Simulation summary

4H-SiC, Te atom occupying a C lattice site, 4H, C(k) site, q = +2
functional: PBEsol (partly with r2SCAN force constants) + T-matrix
remark: not checked against measurements; the defect's scattering is probably a little low; a weak resonance can come from the cell's size; from a small supercell, whose images affect the defect strongly
resonant phonon-scattering frequency: 3.3 THz